Calculated properties

aqueous cleavage of the Hf-O bond of Hf(OH)3-OTi(OH)3 (a cluster model of doped or mixed HfO2) by water, extra explicit H2O: 3, medium: pure water, reaction: hydrolysis | PBE0-D3(BJ)/SMD//B3LYP-D4 (remark: this method missed its lab check; includes the metal's uptake of water; the metal may hold too few waters; forms with a further bridge, which can be much lower, were left out) | ΔG of the reactant complex vs. separated reactants (25 °C): -48.5 kJ mol⁻¹ | free energy change from the separate reactants to the Hf-O bond-breaking transition state at 25 °C: 18.5 kJ mol⁻¹ | G_rel of the product complex (25 °C, reference: infinitely separated reactants): -12.7 kJ mol⁻¹
water attack facilitated by HF(aq) on the SiN_x model cluster SiF3-NHSiH3 with rupture of the Si–N bond, associative attack at 1 molar etchant, with 3 more water molecules included explicitly | LC-ωPBE-D3(BJ)/SMD//B3LYP-D4 (remark: this method missed its lab check) | ΔG of the reactant complex vs. separated reactants (25 °C): 29.9 kJ mol⁻¹ | free energy of intermediate 1 (adduct) at 25 °C with respect to the separated reactants: 21.5 kJ mol⁻¹ | G(TS2, 4 H transfers) − G(separated reactants) at 25 °C: 22.4 kJ mol⁻¹ | ΔG(IM2) relative to isolated reactants (adduct, T = 25 °C): -10.9 kJ mol⁻¹ | G_rel of the product complex (25 °C, reference: infinitely separated reactants): -38.5 kJ mol⁻¹
B–O bond scission via acidic hydrolysis with H3O⁺(aq) in the B(OH)F–OSi(OH)3 cluster model of borosilicate glass, associative attack at 1 molar etchant, with 3 more water molecules included explicitly | r2SCAN-D4/SMD//B3LYP-D4 (remark: this method missed its lab check; probably too high, as the hydronium must stay beside the bond) | ΔG of the reactant complex vs. separated reactants (25 °C): 22.1 kJ mol⁻¹ | relative Gibbs energy of TS1 (B-O formation, 25 °C, separated reactants taken as zero): 40.4 kJ mol⁻¹ | free energy of intermediate 1 (adduct) at 25 °C with respect to the separated reactants: 23.8 kJ mol⁻¹ | G(TS2, 2 H transfers) − G(separated reactants) at 25 °C: 40.2 kJ mol⁻¹ | ΔG(IM2) relative to isolated reactants (adduct, T = 25 °C): 39.9 kJ mol⁻¹ | G_rel of the 3rd TS (B-O bond-breaking step, T = 25 °C, zero at isolated reactants): 53.0 kJ mol⁻¹
the aqueous cleavage of the Si-Ge bond of Si(GeH3)2(OH)-GeH3 (a cluster model of SiGe) by OH⁻, 3 further explicit waters, etchant at 1 mol/L, associative path | ωB97M-V/C-PCM//B3LYP-D4 (remark: this method missed its lab check) | ΔG of the reactant complex vs. separated reactants (25 °C): -17.1 kJ mol⁻¹ | relative Gibbs energy of TS1 (Si-O formation, 25 °C, separated reactants taken as zero): 32.2 kJ mol⁻¹ | free energy of intermediate 1 (adduct) at 25 °C with respect to the separated reactants: -5.7 kJ mol⁻¹ | G_rel(TS2) at 25 °C (Si–Ge bond rupture, isolated reactants = 0): -0.8 kJ mol⁻¹ | ΔG(IM2) relative to isolated reactants (bond cleaved, new group on central atom, T = 25 °C): -36.1 kJ mol⁻¹ | ΔG(TS3, H transfer) vs. separated reactants at 25 °C: -20.7 kJ mol⁻¹
aqueous cleavage of the Si-O bond of SiF3-OSO2OH (a cluster model of SiO2 in sulfuric acid) by acid hydrolysis with H3O⁺, associative attack at 1 molar etchant, with 3 more water molecules included explicitly | PBE0-D3(BJ)/SMD//B3LYP-D4 (remark: this method missed its lab check; probably too high, as the hydronium must stay beside the bond) | ΔG of the reactant complex vs. separated reactants (25 °C): -11.4 kJ mol⁻¹ | relative Gibbs energy of TS1 (Si-O formation, 25 °C, separated reactants taken as zero): 13.2 kJ mol⁻¹ | free energy of intermediate 1 (adduct) at 25 °C with respect to the separated reactants: 10.3 kJ mol⁻¹ | ΔG(IM2) relative to isolated reactants (adduct, T = 25 °C): 0.1 kJ mol⁻¹ | G_rel of TS3 (breaking Si···O bond, 2 H transfers, zero at separated reactants, 25 °C): 18.7 kJ mol⁻¹ | Gibbs free energy of the third intermediate (adduct) relative to the separated reactants at 25 °C: 6.1 kJ mol⁻¹
Si–H cleavage of Si(OH)F2-H by F⁻ (in water), associative attack at 1 molar etchant, with 3 more water molecules included explicitly | ωB97M-V/SMD//B3LYP-D4 (remark: this method missed its lab check) | ΔG of the reactant complex vs. separated reactants (25 °C): 15.3 kJ mol⁻¹ | ΔG(separated reactants → intermediate adduct) at 25 °C: -13.6 kJ mol⁻¹ | Gibbs energy of the second transition state relative to the separated reactants (Si-O forms, Si-H breaks and 3 H transfers, 25 °C): 84.9 kJ/mol | G_rel of the product complex (25 °C, reference: infinitely separated reactants): -101.2 kJ mol⁻¹
Ta-O bond breaking by Cl⁻(aq) in Ta2O5 modeled as a TaO(OH)2-OTaO(OH)2 cluster, 3 extra explicit H2O, [etchant] = 1 M, incoming ligand coordinates to the metal first | ωB97M-V/C-PCM//B3LYP-D4 (remark: this method missed its lab check; includes the metal's uptake of water; the metal may hold too few waters; forms with a further bridge, which can be much lower, were left out) | ΔG of the reactant complex vs. separated reactants (25 °C): -117.8 kJ mol⁻¹ | relative Gibbs energy of TS1 (Ta-Cl formation, 25 °C, separated reactants taken as zero): -91.2 kJ mol⁻¹ | intermediate free energy referenced to the free reactants (bond not yet broken, entering group other than water bonded to the metal, 25 °C): -107.7 kJ mol⁻¹ | G_rel(TS2) at 25 °C (Ta–O bond rupture, isolated reactants = 0): -51.9 kJ mol⁻¹ | G_rel of the product complex (25 °C, reference: infinitely separated reactants): -64.5 kJ mol⁻¹
aqueous oxidation of the Si-Si bond of SiH2(SiH3)-SiH3 (a cluster model of silicon) by H2O2 with H3O⁺, one-step oxidation mechanism, with 3 additional explicit waters, etchant as a preformed complex at 1 M | LC-ωPBE-D3(BJ)/SMD//B3LYP-D4 (remark: this method missed its lab check) | ΔG of the reactant complex vs. separated reactants (25 °C): 20.3 kJ mol⁻¹ | Gibbs energy of the transition state relative to the separated reactants (2 Si-O bonds form, Si-Si breaks, O-O breaks and 2 H transfers, 25 °C): 161.9 kJ/mol | G_rel of the product complex (25 °C, reference: infinitely separated reactants): -464.7 kJ mol⁻¹
Ti-O bond breaking by HF(aq) in TiO2 modeled as a TiF3-OTi(OH)3 cluster, 3 extra explicit H2O, [etchant] = 1 M, incoming ligand coordinates to the metal first | r2SCAN-D4/SMD//B3LYP-D4 (remark: this method missed its lab check; includes the metal's uptake of water; the metal may hold too few waters; forms with a further bridge, which can be much lower, were left out) | ΔG of the reactant complex vs. separated reactants (25 °C): -23.6 kJ mol⁻¹ | relative Gibbs free energy of TS1 (Ti-F bond forming and 2 H transfers, 25 °C, separated reactants set to zero): -0.4 kJ mol⁻¹ | intermediate free energy referenced to the free reactants (bond not yet broken, entering group other than water bonded to the metal, 25 °C): -61.4 kJ mol⁻¹ | G_rel of the product complex (25 °C, reference: infinitely separated reactants): -47.4 kJ mol⁻¹
the aqueous cleavage of the Si-N bond of Si(OH)2-NH in the ring Si(OH)2NH(SiH2NH)3 (a cluster model of silicon nitride) by H3PO4, 3 further explicit waters, etchant at 1 mol/L, associative path | r2SCAN-D4/SMD//B3LYP-D4 (remark: this method missed its lab check) | ΔG of the reactant complex vs. separated reactants (25 °C): 9.9 kJ mol⁻¹ | relative Gibbs energy of TS1 (Si-O formation, 25 °C, separated reactants taken as zero): 34.3 kJ mol⁻¹ | ΔG(separated reactants → intermediate adduct) at 25 °C: 4.0 kJ mol⁻¹ | G_rel(TS2) at 25 °C (Si–N bond rupture, isolated reactants = 0): 19.8 kJ mol⁻¹ | G_rel of the product complex (25 °C, reference: infinitely separated reactants): -49.7 kJ mol⁻¹
aqueous cleavage of the Si-O bond of Si(CH2NH2)(OH)2-OSiH3 (a cluster model of a low-k film or a silane's monolayer) by HF, associative attack at 1 molar etchant, with 3 more water molecules included explicitly | r2SCAN-D4/SMD//B3LYP-D4 (remark: this method missed its lab check) | ΔG of the reactant complex vs. separated reactants (25 °C): -58.2 kJ mol⁻¹ | relative Gibbs energy of TS1 (Si-F formation, 25 °C, separated reactants taken as zero): -27.0 kJ mol⁻¹ | ΔG(separated reactants → intermediate adduct) at 25 °C: -42.7 kJ mol⁻¹ | G_rel(TS2) at 25 °C (Si–O bond rupture, isolated reactants = 0): -10.0 kJ mol⁻¹ | G_rel of the product complex (25 °C, reference: infinitely separated reactants): -41.9 kJ mol⁻¹
the aqueous cleavage of the Si-Si bond of SiH2(OH)-Si(GeH3)3 (a cluster model of SiGe) by HF2⁻, 3 further explicit waters, etchant at 1 mol/L, associative path | ωB97M-V/SMD//B3LYP-D4 (remark: this method missed its lab check) | ΔG of the reactant complex vs. separated reactants (25 °C): 25.1 kJ mol⁻¹ | relative Gibbs energy of TS1 (Si-F formation, 25 °C, separated reactants taken as zero): 56.5 kJ mol⁻¹ | free energy of intermediate 1 (adduct) at 25 °C with respect to the separated reactants: 29.7 kJ mol⁻¹ | free energy of the second transition state (Si–Si bond breaking) with respect to the isolated reactants at 25 °C: 35.6 kJ mol⁻¹ | ΔG(IM2) relative to isolated reactants (bond cleaved, new group on central atom, T = 25 °C): 24.8 kJ mol⁻¹ | ΔG(TS3, H transfer) vs. separated reactants at 25 °C: 34.0 kJ mol⁻¹
hydrolysis of the Ge–O bond in the GeO2 cluster model GeCl3-OGeH3 by H2O in aqueous solution, pure water, 3 explicit water molecules added, via the associative pathway | LC-ωPBE-D3(BJ)/SMD//B3LYP-D4 (remark: this method missed its lab check) | ΔG of the reactant complex vs. separated reactants (25 °C): 27.2 kJ mol⁻¹ | free energy of intermediate 1 (adduct) at 25 °C with respect to the separated reactants: 24.8 kJ mol⁻¹ | Gibbs free energy change from the isolated reactants to the second transition state (hydrogen transfer) at 25 °C: 33.4 kJ mol⁻¹ | ΔG(IM2) relative to isolated reactants (adduct, T = 25 °C): 30.1 kJ mol⁻¹ | Gibbs free energy of the third intermediate (adduct) relative to the separated reactants at 25 °C: 28.6 kJ mol⁻¹ | G_rel of the product complex (25 °C, reference: infinitely separated reactants): 23.7 kJ mol⁻¹
aqueous oxidation of the Si-Si bond of Si(OSiH3)(SiH3)(OH)-SiH3 (a cluster model of silicon with oxygen) by H2O2, 3 extra explicit H2O, [etchant] = 1 M, multistep oxidation pathway | r2SCAN-D4/SMD//B3LYP-D4 (remark: this method missed its lab check) | ΔG of the reactant complex vs. separated reactants (25 °C): 18.8 kJ mol⁻¹ | relative Gibbs free energy of TS1 (Si-O bond forming and 3 H transfers, 25 °C, separated reactants set to zero): 57.2 kJ mol⁻¹ | ΔG(separated reactants → intermediate adduct) at 25 °C: 61.7 kJ mol⁻¹ | G_rel of TS2 (Si–O formation, Si–Si and O–O scission, 3 × H transfer, 25 °C, zero at isolated reactants): 53.0 kJ mol⁻¹ | G_rel of the product complex (25 °C, reference: infinitely separated reactants): -521.7 kJ mol⁻¹
Ge-Si bond oxidation in an aqueous medium with HO2⁻ as the oxidant (SiGe represented by a GeF3-SiH3 cluster), 3 extra explicit H2O, [etchant] = 1 M, multistep oxidation pathway | LC-ωPBE-D3(BJ)/SMD//B3LYP-D4 (remark: this method missed its lab check) | ΔG of the reactant complex vs. separated reactants (25 °C): 27.0 kJ mol⁻¹ | relative Gibbs free energy of the intermediate at 25 °C (bond broken and not replaced, separated reactants = 0): -109.0 kJ mol⁻¹ | Gibbs energy of the second transition state relative to the separated reactants (Ge-O forms and O-O breaks, 25 °C): -19.3 kJ/mol | G_rel of the product complex (25 °C, reference: infinitely separated reactants): -511.0 kJ mol⁻¹
oxidation by aqueous H2O2 of the Si-Si bond at a (100)-like SiHF-Si edge site of the H-terminated Si10 cage model of silicon, 3 extra explicit H2O, [etchant] = 1 M, multistep oxidation pathway | LC-ωPBE-D3(BJ)/SMD//B3LYP-D4 (remark: this method missed its lab check) | ΔG of the reactant complex vs. separated reactants (25 °C): 28.9 kJ mol⁻¹ | ΔG(separated reactants → intermediate adduct) at 25 °C: 44.0 kJ mol⁻¹ | G_rel of TS2 (Si–O formation, Si–Si and O–O scission, 2 × H transfer, 25 °C, zero at isolated reactants): 108.4 kJ mol⁻¹ | G_rel of the product complex (25 °C, reference: infinitely separated reactants): -464.4 kJ mol⁻¹
aqueous cleavage of the Zn-O bond of Zn(OH)(H2O)2-OGa(OH)2(H2O) (a cluster model of an oxide of In, Ga, Zn or Sn, such as IGZO or ITO) by H2O2 (keeping its O-O bond), 3 extra explicit H2O, [etchant] = 1 M, incoming ligand coordinates to the metal first | ωB97M-V/SMD//B3LYP-D4 (remark: this method missed its lab check; includes the metal's uptake of water; the metal may hold too few waters; forms with a further bridge, which can be much lower, were left out) | ΔG of the reactant complex vs. separated reactants (25 °C): 0.3 kJ mol⁻¹ | relative Gibbs free energy of TS1 (Zn-O bond forming and 2 H transfers, 25 °C, separated reactants set to zero): 18.1 kJ mol⁻¹ | intermediate free energy referenced to the free reactants (bond not yet broken, entering group other than water bonded to the metal, 25 °C): -3.3 kJ mol⁻¹ | G_rel(TS2) at 25 °C (Zn–O bond rupture, isolated reactants = 0): 16.8 kJ mol⁻¹ | G_rel of the product complex (25 °C, reference: infinitely separated reactants): 16.4 kJ mol⁻¹
wet chemical oxidation of the Ge-Si bond in SiGe (cluster model Ge(SiH3)(OH)2-SiH3) by aqueous H2O2, 3 extra explicit H2O, [etchant] = 1 M, multistep oxidation pathway | ωB97M-V/SMD//B3LYP-D4 (remark: this method missed its lab check) | ΔG of the reactant complex vs. separated reactants (25 °C): 18.1 kJ mol⁻¹ | relative Gibbs free energy of TS1 (Si-O bond forming and 2 H transfers, 25 °C, separated reactants set to zero): 84.9 kJ mol⁻¹ | Gibbs free energy change from the isolated reactants to the first intermediate, in which the bond remains intact, at 25 °C: 79.2 kJ mol⁻¹ | G_rel(TS2) at 25 °C (Ge–Si bond rupture, isolated reactants = 0): 80.4 kJ mol⁻¹ | G_IM2 − ΣG(isolated reactants) at 25 °C (bond-cleaved intermediate with the vacated site unoccupied): 27.6 kJ mol⁻¹ | Gibbs energy of the third transition state relative to the separated reactants (Ge-O forms, O-O breaks and 2 H transfers, 25 °C): 66.4 kJ/mol
the aqueous cleavage of the Si-As bond of Si(OH)3-AsH2 (a cluster model of arsenic-doped silicon) by water, 3 further explicit waters, in pure water, associative path | r2SCAN-D4/SMD//B3LYP-D4 (remark: this method missed its lab check) | ΔG of the reactant complex vs. separated reactants (25 °C): 4.7 kJ mol⁻¹ | free energy of intermediate 1 (adduct) at 25 °C with respect to the separated reactants: 56.4 kJ mol⁻¹ | G_rel(TS2) at 25 °C (Si–As bond rupture, isolated reactants = 0): 68.5 kJ mol⁻¹ | ΔG(IM2) relative to isolated reactants (bond cleaved, new group on central atom, T = 25 °C): 50.8 kJ mol⁻¹ | G_rel of the product complex (25 °C, reference: infinitely separated reactants): -68.0 kJ mol⁻¹
tin silicate model compound Si(OH)3-OSn(OH)3 undergoing Si–O cleavage by HF in aqueous medium, associative attack at 1 molar etchant, with 3 more water molecules included explicitly | ωB97M-V/C-PCM//B3LYP-D4 (remark: this method missed its lab check; includes the metal's uptake of water; the metal may hold too few waters; forms with a further bridge, which can be much lower, were left out) | ΔG of the reactant complex vs. separated reactants (25 °C): -40.0 kJ mol⁻¹ | relative Gibbs energy of TS1 (Si-F formation, 25 °C, separated reactants taken as zero): 14.9 kJ mol⁻¹ | ΔG(separated reactants → intermediate adduct) at 25 °C: -45.3 kJ mol⁻¹ | G_rel(TS2) at 25 °C (Si–O bond rupture, isolated reactants = 0): -25.9 kJ mol⁻¹ | G_rel of the product complex (25 °C, reference: infinitely separated reactants): -42.1 kJ mol⁻¹
aqueous cleavage of the Ge-O bond of GeH2(GeH3)-OH (a cluster model of germanium) by H2O2 (keeping its O-O bond), associative attack at 1 molar etchant, with 3 more water molecules included explicitly | ωB97M-V/C-PCM//B3LYP-D4 (remark: this method missed its lab check) | ΔG of the reactant complex vs. separated reactants (25 °C): 21.1 kJ mol⁻¹ | ΔG(separated reactants → intermediate adduct) at 25 °C: 104.2 kJ mol⁻¹ | G_rel of the product complex (25 °C, reference: infinitely separated reactants): 24.3 kJ mol⁻¹
aqueous cleavage of the Si-N bond of Si(OSi(OH)3)(OH)2-NHSiH3 (a cluster model of nitride with silica on it) by water (helped by H3PO4), associative attack at 1 molar etchant, with 3 more water molecules included explicitly | LC-ωPBE-D3(BJ)/SMD//B3LYP-D4 (remark: this method missed its lab check) | ΔG of the reactant complex vs. separated reactants (25 °C): 13.7 kJ mol⁻¹ | relative Gibbs energy of TS1 (Si-O formation, 25 °C, separated reactants taken as zero): 40.2 kJ mol⁻¹ | ΔG(separated reactants → intermediate adduct) at 25 °C: 18.3 kJ mol⁻¹ | ΔG‡ of the second TS (Si–N scission with H transfer, 25 °C) measured from the separated reactants: 37.0 kJ mol⁻¹ | G_rel of the product complex (25 °C, reference: infinitely separated reactants): -40.8 kJ mol⁻¹
breaking of the Si-Ge bond in a cluster model of SiGe, Si(GeH3)(OH)2-GeH3, on reaction with NH2O⁻ in the aqueous phase, associative attack at 1 molar etchant, with 3 more water molecules included explicitly | ωB97M-V/C-PCM//B3LYP-D4 (remark: this method missed its lab check) | ΔG of the reactant complex vs. separated reactants (25 °C): -38.1 kJ mol⁻¹ | relative Gibbs energy of TS1 (Si-O bond forming and H transfer, 25 °C, separated reactants taken as zero): 7.5 kJ mol⁻¹ | free energy of intermediate 1 (adduct) at 25 °C with respect to the separated reactants: -25.5 kJ mol⁻¹ | G_rel(TS2) at 25 °C (Si–Ge bond rupture, isolated reactants = 0): -24.6 kJ mol⁻¹ | ΔG(IM2) relative to isolated reactants (bond cleaved, new group on central atom, T = 25 °C): -56.7 kJ mol⁻¹ | ΔG(TS3, H transfer) vs. separated reactants at 25 °C: -42.2 kJ mol⁻¹
aqueous cleavage of the Si-O bond of Si(OH)2(O⁻)-OSiH3 (a cluster model of SiO2 in an alkali) by OH⁻, associative attack at 1 molar etchant, with 3 more water molecules included explicitly | r2SCAN-D4/SMD//B3LYP-D4 (remark: this method missed its lab check; continuum solvation is poor at so high a charge) | ΔG of the reactant complex vs. separated reactants (25 °C): -8.1 kJ mol⁻¹ | relative Gibbs energy of TS1 (Si-O formation, 25 °C, separated reactants taken as zero): 47.8 kJ mol⁻¹ | ΔG(separated reactants → intermediate adduct) at 25 °C: 33.1 kJ mol⁻¹ | G_rel(TS2) at 25 °C (Si–O bond rupture, isolated reactants = 0): 35.9 kJ mol⁻¹ | G_rel of the product complex (25 °C, reference: infinitely separated reactants): -18.5 kJ mol⁻¹
the aqueous cleavage of the Si-O bond of SiH3-OSiH3 (a cluster model of hydrogen silsesquioxane) by water (helped by H3PO4), 3 further explicit waters, etchant at 1 mol/L, direct path with no adduct | ωB97M-V/SMD//B3LYP-D4 (remark: this method missed its lab check) | ΔG of the reactant complex vs. separated reactants (25 °C): 29.8 kJ mol⁻¹ | ΔG_TS vs. isolated reactants (Si–O formation + Si–O scission + 3 H transfers, T = 25 °C): 76.9 kJ mol⁻¹ | G_rel of the product complex (25 °C, reference: infinitely separated reactants): 35.3 kJ mol⁻¹
aqueous oxidation of the Si-Si bond of Si(GeH3)2(OH)-SiH3 (a cluster model of SiGe) by peracetic acid, 3 extra explicit H2O, [etchant] = 1 M, multistep oxidation pathway | PBE0-D3(BJ)/SMD//B3LYP-D4 (remark: this method missed its lab check) | ΔG of the reactant complex vs. separated reactants (25 °C): 13.9 kJ mol⁻¹ | relative Gibbs free energy of TS1 (Si-O bond forming and 2 H transfers, 25 °C, separated reactants set to zero): 75.9 kJ mol⁻¹ | ΔG(separated reactants → intermediate adduct) at 25 °C: 73.4 kJ mol⁻¹ | Gibbs energy at 25 °C of the 2nd TS (forming bond Si–O, breaking bonds Si–Si and O–O) minus that of the separated reactants: 79.3 kJ mol⁻¹ | G_rel of the product complex (25 °C, reference: infinitely separated reactants): -482.6 kJ mol⁻¹
Si-Si bond oxidation by HOCl in water (silicon cluster model Si(SiH3)2(OH)-SiH3), oxidation in a single elementary step, 1 molar etchant, 3 more waters included explicitly | LC-ωPBE-D3(BJ)/SMD//B3LYP-D4 (remark: this method missed its lab check) | ΔG of the reactant complex vs. separated reactants (25 °C): 20.9 kJ mol⁻¹ | Gibbs energy of the transition state relative to the separated reactants (2 Si-O bonds form, Si-Si breaks, O-Cl breaks and 2 H transfers, 25 °C): 83.5 kJ/mol | G_rel of the product complex (25 °C, reference: infinitely separated reactants): -427.4 kJ mol⁻¹
water-mediated B–F bond cleavage in aqueous [B(OH)F2–F]⁻, 3 further explicit waters, in pure water, dissociative path | ωB97M-V/SMD//B3LYP-D4 (remark: this method missed its lab check) | ΔG of the reactant complex vs. separated reactants (25 °C): 15.4 kJ mol⁻¹ | relative Gibbs free energy of the intermediate at 25 °C (bond broken and not replaced, separated reactants = 0): 83.7 kJ mol⁻¹ | G_rel of the product complex (25 °C, reference: infinitely separated reactants): 38.2 kJ mol⁻¹
silicon–chlorine bond hydrolysis in SiCl(OH)2-Cl by liquid water, pure water, 3 explicit water molecules added, via the associative pathway | ωB97M-V/SMD//B3LYP-D4 (remark: this method missed its lab check) | ΔG of the reactant complex vs. separated reactants (25 °C): 5.7 kJ mol⁻¹ | relative Gibbs energy of TS1 (Si-O formation, 25 °C, separated reactants taken as zero): 33.8 kJ mol⁻¹ | ΔG(separated reactants → intermediate adduct) at 25 °C: 18.4 kJ mol⁻¹ | G_rel of the product complex (25 °C, reference: infinitely separated reactants): -25.4 kJ mol⁻¹
Si-Si bond oxidation by H2O2 in water (silicon cluster model SiF3-SiH3), 3 extra explicit H2O, [etchant] = 1 M, multistep oxidation pathway | r2SCAN-D4/SMD//B3LYP-D4 (remark: this method missed its lab check) | ΔG of the reactant complex vs. separated reactants (25 °C): 23.6 kJ mol⁻¹ | relative Gibbs energy of TS1 (Si-O formation, 25 °C, separated reactants taken as zero): 27.5 kJ mol⁻¹ | free energy of intermediate 1 (adduct) at 25 °C with respect to the separated reactants: 22.7 kJ mol⁻¹ | ΔG(IM2) relative to isolated reactants (adduct, T = 25 °C): 14.7 kJ mol⁻¹ | Gibbs energy of the third transition state relative to the separated reactants (Si-O forms, Si-Si breaks, O-O breaks and H transfer, 25 °C): 11.2 kJ/mol | G_rel of the product complex (25 °C, reference: infinitely separated reactants): -525.3 kJ mol⁻¹
HF2⁻-mediated Si–N bond breaking in the Si(NH2)2F-NHSiH3 cluster model of silicon nitride in water, 1 further explicit water, etchant at 1 mol/L, associative path | r2SCAN-D4/SMD//B3LYP-D4 (remark: this method missed its lab check; with so few waters the separated reactants lie too high, so the etchant seems too reactive) | ΔG of the reactant complex vs. separated reactants (25 °C): 21.4 kJ mol⁻¹ | relative Gibbs energy of TS1 (Si-F bond forming and H transfer, 25 °C, separated reactants taken as zero): 36.1 kJ mol⁻¹ | free energy of intermediate 1 (adduct) at 25 °C with respect to the separated reactants: 13.5 kJ mol⁻¹ | ΔG(IM2) relative to isolated reactants (adduct, T = 25 °C): -20.3 kJ mol⁻¹ | G_rel of the 3rd TS (Si-F bond-forming step, T = 25 °C, zero at separated reactants): 26.2 kJ mol⁻¹ | Gibbs free energy of the third intermediate (adduct) relative to the separated reactants at 25 °C: -23.7 kJ mol⁻¹
the aqueous cleavage of the Si-N bond of SiF3-N(SiH3)2 (a cluster model of silicon nitride) by water (helped by H2SO4), 3 further explicit waters, etchant at 1 mol/L, its parts already together, associative path | LC-ωPBE-D3(BJ)/SMD//B3LYP-D4 (remark: this method missed its lab check) | ΔG of the reactant complex vs. separated reactants (25 °C): 25.5 kJ mol⁻¹ | relative Gibbs energy of TS1 (Si-O bond forming and H transfer, 25 °C, separated reactants taken as zero): 43.5 kJ mol⁻¹ | free energy of intermediate 1 (adduct) at 25 °C with respect to the separated reactants: 32.1 kJ mol⁻¹ | Gibbs free energy change from the isolated reactants to the second transition state (hydrogen transfer) at 25 °C: 41.6 kJ mol⁻¹ | ΔG(IM2) relative to isolated reactants (adduct, T = 25 °C): 16.5 kJ mol⁻¹ | G_rel of the 3rd TS (Si-O bond-forming step, T = 25 °C, zero at separated reactants): 45.1 kJ mol⁻¹